Simulation summary

According to r2SCAN ΔSCF on r2SCAN+rVV10 geometries, a surface Ru atom (bonded to 6 Al and 4 Ru, and to Cl of the adsorbate; 0.1 Å above the adsorbate-free surface's top heavy atom; one of 2 alike) beside intact adsorbed SiH2Cl2 on pristine RuAl (110) facet (coverage 1.00 per nm²) (remark: its lab check passed, but had no case like this; at best metastable, as a reacted form is lower) has a core-level Ru 3d5/2 binding-energy shift (relative to the substrate's own line) of 0.00 eV, an initial-state part of the Ru 3d5/2 shift (relative to the substrate's own line) of 0.12 eV and a final-state (screening) part of the Ru 3d5/2 shift (relative to the substrate's own line) of -0.12 eV.